DFT results

rev-vdW-DF2 run on surface step H2* + F* → HF* + H* on an Ir(211) slab carrying 14.6 preadsorbed F atoms per nm², lateral cell area: 1.09 nm² (remark: not checked against measurements; the layer rearranges into a higher form than its reference, and a lower one may exist; an adsorbed state may be short-lived; the layer rearranges into a lower form than its reference; the layer has a lower arrangement that the search missed) finished: reaction energy (each species adsorbed separately) = -1.57 eV